{"compound": "process SnClBr2(g) + e⁻ → SnClBr(g) + Br⁺(g) + 2e⁻", "method": "ωB97M-V//ωB97X-D3(BJ)", "remark": "not checked against measurements", "0 K thermochemical limit for the reaction [eV]": 13.03}
{"compound": "electron-attachment-induced cleavage of vapor-phase CoOF into neutral CoO and the atomic fluorine anion", "method": "CCSD(T)//ωB97X-D3(BJ)", "remark": "not checked against measurements; some of this molecule's thresholds have a large triples correction", "0 K thermochemical limit for the reaction [eV]": 1.73}
{"compound": "gas-phase dissociative ionization e⁻ + ZnCl(NEt2) → Zn(NEt2) + Cl⁺ + 2 e⁻", "method": "B2GP-PLYP-D3(BJ)//ωB97X-D3(BJ)", "remark": "not checked against measurements", "0 K thermochemical limit for the reaction [eV]": 17.49}
{"compound": "dissociative electron capture by gaseous CrO2I2 to give CrOI2⁻ and atomic oxygen", "method": "PBE0-D3(BJ)//ωB97X-D3(BJ)", "remark": "not checked against measurements; the double hybrid and the other functionals disagree", "0 K thermochemical limit for the reaction [eV]": 0.57}
{"compound": "gas-phase dissociative electron attachment e⁻ + Nb(O)Me3 → NbMe3⁻ + O", "method": "PBE0-D3(BJ)//ωB97X-D3(BJ)", "remark": "not checked against measurements", "0 K thermochemical limit for the reaction [eV]": 7.13}
{"compound": "the gas-phase dissociative ionization e⁻ + TeCl(NEtMe) → Te(NEtMe)⁺ + Cl + 2 e⁻", "method": "PBE0-D3(BJ)//ωB97X-D3(BJ)", "remark": "not checked against measurements; a ground state's spin is unsure", "0 K thermochemical limit for the reaction [eV]": 10.11}
{"compound": "dissociative electron capture by gaseous CF2 to give CF⁻ and atomic fluorine", "method": "PBE0-D3(BJ)//ωB97X-D3(BJ)", "remark": "not checked against measurements", "0 K thermochemical limit for the reaction [eV]": 4.66}
{"compound": "gas-phase dissociative electron attachment e⁻ + AlBr3(NCMe) → AlBr2(NCMe) + Br⁻", "system": "NCMe: acetonitrile", "method": "B2GP-PLYP-D3(BJ)//ωB97X-D3(BJ)", "remark": "not checked against measurements", "0 K thermochemical limit for the reaction [eV]": 1.30}